Computed values

the second transition state in the aqueous cleavage of the Si-C bond of Si(OH)2F-CH2SiH3 (a cluster model of SiC or SiCO) by OH⁻ with N(CH3)4⁺, 3 further explicit waters, etchant at 1 mol/L, its parts already together, associative path; at this point: Si-C breaks and H transfer by B3LYP-D4/C-PCM → interatomic distance r(Si-C) for the bond to the departing group 2.854 Å, modulus of the imaginary frequency ω_i 299 1/cm
W(110) with a 0.5 ML p(2×1) O overlayer in threefold hollow sites, reaction AlMe3 → AlMe2* + Me* (dissociative adsorption), 1.13 nm² surface cell by r²SCAN+rVV10 (remark: a more strongly bound state lies off this path) → zero-point vibrational contribution to ΔE_ads in the pre-reaction state 0.03 eV